According to DFT (r2SCAN), CsPrZnTe3 (space group Cmcm) has a bulk modulus of 18 GPa.

At the DFT (r2SCAN) level, Ru3Al2Ge (space group P-3m1) shows a bulk modulus of 232 GPa.

At the DFT (r2SCAN) level, cubic KAlO2 shows a bulk modulus of 100 GPa.

According to r²SCAN+rVV10, Mg24Zn7NiTe32 (space group R3m) has a bulk modulus of 41 GPa.

At the DFT (r2SCAN) level, MgRh3 (space group Pm-3m) shows a bulk modulus of 195 GPa.

According to DFT (r2SCAN), Gd7TmGa8O24 (space group Cm) has a bulk modulus of 198 GPa.

According to DFT (r2SCAN), chalcopyrite TlCuS2 has a bulk modulus of 64 GPa.

At the DFT (r2SCAN) level, La2MgCrO6 (space group P-1) shows a bulk modulus of 166 GPa.